Computed values

Task: estimate the DFT-r2SCAN result for the (0 0 1) surface of Y4O3N2 (No. 63).
Answer: surface energy γ 1.05 J/m²

Q: What does r2SCANh give for LuMgAlSe4 (No. 74)?
A: The ΔHf is -1.54 eV atom⁻¹.